Simulation summary

DFT (PBEsol) gives a tantalum substitutional on molybdenum (Ta_Mo) in zirconium molybdate (space group C2/c, #15) (substitution level 1/8) a total spin magnetic moment of the cell of 1 μB and a largest local spin magnetic moment μ_spin of 0.401 μB.
vdW-DF3-opt1 predicts that Cs4Ga2H8ClF (space group I4/mmm, #139) has a reciprocal of the direction-averaged inverse hole effective mass of 0.943 mₑ and an E_mix (ref. Cs2GaH4F and Cs2GaH4Cl, both P4/mmm) of -5.843 meV/atom.
DFT (PBEsol) gives the CoAl3(100) surface (space group P42/mnm, #136) (9.3 Å thick layer) a work function Φ of 4.26 eV.
r2SCAN+rVV10 predicts that a neutral Rb vacancy (12-fold site) in Rb5H3Cl2 (space group C2/m) (30-atom cell) has a total spin magnetic moment of the cell of 1 μB and a largest local spin magnetic moment μ_spin of 0.087 μB.
vdW-DF2 gives a tin substitutional on vanadium (Sn_V) in a sheet of PtV2S6 (substitution level 1/6) (remark: doubtful) a work function Φ of 6.13 eV.
PET-OMat-S (machine-learned potential) gives a neutral selenium vacancy (V_Se) (site 1 of 2) in Pb4SnSe2Te3 (space group Imm2, #44) (relative to the pure elements, supercell of 30 atoms) a formation enthalpy of 2.15 eV.
r2SCAN+D3(BJ)+SOC predicts that the CaPtP(11-20) surface (space group P-6m2, #187) (16.1 Å thick layer) has a work function Φ of 3.93 eV.
HSE06 hybrid DFT gives Zr6Sn2O (space group P4/mnc) a density of electronic states g(E) within roughly 0.4 eV on either side of the Fermi level of 0.476 states/eV per atom.
B1WC gives Cu substituting for Mg (site 2 of 2) in Mg3CdO4 (space group Pmn21) (1 in 12) a theoretical width of the largest electronic gap close to E_F of 2.440 eV, a theoretical highest occupied to lowest unoccupied eigenvalue gap of 2.440 eV, a total spin magnetic moment of the cell of 1 μB and a largest local spin magnetic moment μ_spin of 0.712 μB.
GFN1-xTB (tight binding) predicts that InGa5PAs5 (space group Cm) has a volume per atom of 23.9 Å³ per atom.
DFT-LDA gives a film with its surfaces parallel to the (10-10) planes of Rb2NaRhBr6 (slab thickness of about 13 Å, indexed in the ordered cell, Rb atoms nearest the surface replaced with Tl) a theoretical band gap of 1.39 eV.
DFT-LDA predicts that a neutral gallium-on-titanium antisite (Ga_Ti) (site 2 of 3) in Ti5VGa6 (space group Immm, #71) (relative to the pure elements, supercell of 36 atoms) (remark: doubtful: it includes the strain energy of another functional's geometry) has a formation enthalpy of 0.83 eV.